Sr3Mn2WO9 (strontium manganese tungsten oxide) [P-3m1, #164] was studied in r2SCAN+U, where its bulk modulus equals 159 GPa.
the Ta-Ni-Au compound Ta6NiAu [Pm-3, #200] was studied in r²SCAN, where its bulk modulus equals 214 GPa.
ZnInSnS4 (zinc indium tin sulfide) [Imma, #74] was studied in r²SCAN, where its bulk modulus equals 72 GPa.
Within r²SCAN, the La-Rh-Pd compound La3Rh7Pd2 [R-3m, #166] is found to have a bulk modulus of 154 GPa.
BaScO3 (barium scandium oxide) [Pm-3m, #221] was studied in r²SCAN, where its bulk modulus equals 127 GPa.
Within r²SCAN, CaCu6O8 (calcium copper oxide) [Fm-3m, #225] is found to have a bulk modulus of 141 GPa.
Cr2IrN [R3m] was studied in r²SCAN, where its bulk modulus equals 230 GPa.
Within r²SCAN, the Fe-Rh-In compound FeRh5In4 [P4/mmm, #123] is found to have a bulk modulus of 179 GPa.